Calculations on a neutral Nb monovacancy (VNb) (site 2 of 4) in Nb$_{15}$Ru (space group #221) (cell size N$_{atoms}$ = 32) with HISS yield a density of states within about 0.4 eV of the Fermi level of 0.902 states/eV per atom.